When YB6 (Pm-3m) (r2SCAN lattice parameters and atomic positions) is calculated with r2SCAN+SOC + Boltzmann transport with a constant mean free path (remark: the same calculation in r2SCAN missed its lab check), the nH(295 K) from the magnitude of the mean Hall coefficient is 2.72 ×10²² cm⁻³ and the μH(295 K) per nm of mean free path is 1.49 cm²/(V s).

We ran LAK + Boltzmann transport with a constant mean free path on GaHf (Pbcm) (r²SCAN geometry, cell setting with c < b < a) (remark: the same calculation in r2SCAN missed its lab check; so anisotropic that a polycrystal's value can lie far from the mean) and found that its nH(295 K) from the magnitude of the mean Hall coefficient is 1.30 ×10²² cm⁻³ and its μH(295 K) per nm of mean free path is 1.65 cm²/(V s).